Calculated properties

Within r²SCAN+SOC, Sr2ZnCd3Sn2Si2 [#5] (using the Sr2ZnCd3Ge2Si2 cell parameters) is found to have a theoretical E_g of 0.00 eV.